Zirconium-site germanium neighboring zirconium-site gallium (Ge_Zr–Ga_Zr) in monoclinic zirconium(IV) oxide (charge -3, atom: O with 1 Ga at 1.93 Å and 2 Zr at 2.13 to 2.16 Å, 1.9 Å from the defect) was studied in PBEsol ΔSCF on r2SCAN geometries (remark: such values missed their lab check), where its core-level O 1s binding-energy shift (relative to the same site in the perfect crystal) equals -1.02 eV and its core-level O 1s binding-energy shift (relative to the mean over O's sites in the perfect crystal) equals -0.80 eV.